{"formula": "gaseous RhH(acac)(SH)", "case": "acac: acetylacetonate", "xc": "PBE0-D3(BJ)//ωB97X-D3(BJ)", "energy of the triplet relative to the singlet [kJ/mol]": 35.2}
{"formula": "MIM capacitor with TiN(001) electrodes, amorphous HfO₂ and amorphous SiO₂ dielectrics and 1.7 added O per nm²", "case": "Ti atom (bonded to 6 N at 2.05 to 2.13 Å; 3.1 Å from the defect's centre; 2.1 Å into the electrode from the electrode's outer plane against the amorphous HfO2) at interstitial H (1.0 Å outside the electrode's outer plane against the amorphous HfO2) in a stack", "xc": "LAK ΔSCF on r2SCAN geometries", "remark": "atoms' shifts narrowly missed their lab check; one small model of the interface; the stack has a lower, rebuilt form", "core-level Ti 2p3/2 binding energy (from the Fermi level, calibrated to one measured line) [eV]": 455.09, "core-level Ti 2p binding-energy shift (relative to the mean line inside the electrode without the defect) [eV]": 0.09}
{"formula": "amorphous indium-zinc oxide (1:2 In:Zn)", "case": "O atom (neighbours Zn at 1.93 Å (which has 4 O), Zn at 1.96 Å (4 O), In at 2.22 Å (6 O), In at 2.32 Å (5 O)), pristine, quenched model 1, 1 eV broadening, energies calibrated against the measured ZnO peak", "xc": "r2SCAN with a full core hole", "remark": "such values missed their lab check; a learned potential made the glass", "onset of the O K-edge absorption (where the cross-section reaches 0.25 Mb) [eV]": 531.79, "centroid of the O K-edge absorption (over 528 to 548 eV) [eV]": 538.49, "peak energy of the O K-edge absorption (1st of 4 peaks) [eV]": 533.4, "peak energy of the O K-edge absorption (2nd of 4 peaks) [eV]": 536.5, "peak energy of the O K-edge absorption (3rd of 4 peaks) [eV]": 539.5, "peak energy of the O K-edge absorption (4th of 4 peaks) [eV]": 546.7}
{"formula": "the gas-phase reaction [AgMe]2 → 2 AgMe", "xc": "ωB97M-V//PBE0-D3(BJ)", "remark": "not checked against measurements", "Gibbs energy of reaction at 500 K and 1 bar [kJ/mol]": 22, "Gibbs energy of reaction at 700 K and 1 bar [kJ/mol]": -2}
{"formula": "the reaction CHCHCC(O)CH2CH2CC* + O* → CCHCC(O)CH2CH2CC* + OH* on Ir(100)", "xc": "rev-vdW-DF2", "remark": "this method missed its lab check", "activation barrier from the separately adsorbed reactants [eV]": 0.94}
{"formula": "gas-phase reaction Al(CH3CH(CH3)O)(CH3)2 + B(OH)(OSiH3)2 → Al(OB(OSiH3)2)(CH3)2 + CH3CH(CH3)OH", "case": "second reactant: a molecular model of boron's hydroxyl; surface modeled: silica", "xc": "ωB97X-D3(BJ)", "remark": "the new group bends back onto the metal, which a surface may not allow", "reaction entropy at 298 K and 1 bar [J/(mol K)]": -22.3, "zero-point contribution to the reaction enthalpy [kJ/mol]": -0.1}
{"formula": "diamond cubic elemental silicon", "case": "As_Si–Te_Si pair, overall spin moment 1 μB when the defect charge is +2, 0 μB when it is +1", "xc": "DD-r2SCAN", "remark": "it has rearranged away from the named sites; the pair isn't bound at some charges; such values missed their lab check", "relaxation energy (charge +2, from the geometry of charge +1) [eV]": 0.41, "relaxation energy (charge +1, from the geometry of charge +2) [eV]": 0.27}
{"formula": "gas-phase reaction TiF(OMe)3 → Ti(OMe)3 + F", "xc": "a collision-limit estimate on r2SCAN-D4//PBE0-D3(BJ)", "remark": "not checked against measurements", "log10 of an upper bound on the high-pressure rate constant in s⁻¹ (200 °C)": -46.8, "log10 of an upper bound on the high-pressure rate constant in s⁻¹ (300 °C)": -35.5, "log10 of an upper bound on the high-pressure rate constant in s⁻¹ (400 °C)": -27.5}
{"formula": "rock-salt MgO with 6 Be for Mg in 16 formula units", "case": "one quasi-random cell, stress-free, space group P1, pseudocubic axes a ≤ b ≤ c", "xc": "LDA", "remark": "not checked against measurements; the rock-salt cell is probably only metastable; the rock-salt cell is far from its ideal form", "largest deviation of a cell angle from 90° [degrees]": 7.2}
{"formula": "Ga vacancy near the SiO₂/GaN interface, polar faces", "case": "3.9 Å into GaN from interface 2, N-face GaN (0001̄) / SiO₂, 4-fold N coordination", "xc": "r2SCAN", "remark": "one site in one model; the defect moves or rebonds away from this site; not converged with the cell's size; an unsure charge correction; the same calculation in HSE06 missed its lab check", "effective correlation energy U (charge +3) [eV]": 0.98, "effective correlation energy U (charge +2) [eV]": -0.07}
{"formula": "(101)-oriented α-cristobalite SiO₂ with a single-silanol surface concentration of 4.9 × 10¹⁴ cm⁻²", "case": "Sb atom (in ClSb; bonded to Cl, and to O of the surface) of the adsorbed product of the step O-SbCl2* + H → O-SbCl* + HCl (earlier: SbCl3 binds at O-H and loses Cl as HCl), 0.61 nm⁻² coverage", "xc": "r2SCAN on r2SCAN+rVV10 geometries", "remark": "the product may have lower forms; less sure, as electrons probably drifted into a level that the hole pulls down", "Bader charge of Sb (with the core hole, counting its charge) [e]": 1.72, "local spin moment of Sb (with the core hole) [μB]": 0.49, "adsorbate's gain of Bader electrons with the core hole (which overstates the charge transfer)": 0.32}
{"formula": "reaction CH3* → CH2* + H* on Si-terminated MnP-type RhSi(011) (axes b < a < c) precovered with 8.8 CH3 per nm²", "case": "in-plane cell area 1.58 nm²", "xc": "r2SCAN+rVV10//rev-vdW-DF2", "remark": "the same calculation in rev-vdW-DF2 missed its lab check on clean surfaces' barriers; the layer rearranges into a lower form than its reference; the layer has a lower arrangement that the search missed; counts from the reactant's rearranged layer; the search may have missed a lower arrangement of the layer", "activation barrier from the adsorbed reactant [eV]": 0.83}
{"formula": "gas-phase dissociation Te(NH2)(NHtBu) → Te(NH2) + NHtBu", "xc": "B2GP-PLYP-D3(BJ)//ωB97X-D3(BJ)", "remark": "not checked against measurements", "bond dissociation energy at 0 K [eV]": 2.15}
{"formula": "Pt(111)/wz-AlN(0001)/Pt(111) heterostructure under short-circuit conditions", "case": "8 cation planes thick, fcc Pt strained to fit the film, abrupt single-domain model, with 1 N removed and 1 O added for each outermost cation at its top interface, polarized toward the top interface", "xc": "TASK on r2SCAN+rVV10 geometries", "remark": "not checked against measurements; an electrode reconstructed; an electrode reconstructed in the reference capacitor", "shift of the top interface's electron barrier from the stoichiometric interface's [eV]": -3.19}
{"formula": "zinc-blende indium monoarsenide", "sg": "F4̄3m", "case": "Sn_As, q = +1, 2 unpaired spins", "xc": "PBEsol", "remark": "rough, as its electronic state depends on the k-points; the host's gap nearly or wholly closes in this functional", "stretching force constant between Sn and In (the 3 nearest In) [eV/Å²]": 4.8, "stretching force constant between Sn and In (the 4th nearest In) [eV/Å²]": 5.4}
{"formula": "Si dangling bond back-bonded to three N atoms near the interface of Si₃N₄ on the polar faces of Al₀.₂₅Ga₀.₇₅N", "case": "1.0 Å into the amorphous Si3N4 from interface 2, the N face, (000-1), of Al0.25Ga0.75N against Si3N4, total charge 0, reaction: Si-H + NH3 → Si-NH2 + H2", "xc": "r2SCAN + harmonic transition-state theory", "remark": "one path at one site in one model; only H's modes are counted; no tunnelling; not checked against measurements", "kinetic isotope effect on the forward rate, hydrogen over deuterium (at 125 °C)": 4.2, "kinetic isotope effect on the forward rate, hydrogen over deuterium (at 400 °C)": 2.3, "kinetic isotope effect on the reverse rate, hydrogen over deuterium (at 125 °C)": 1.8, "kinetic isotope effect on the reverse rate, hydrogen over deuterium (at 400 °C)": 1.7}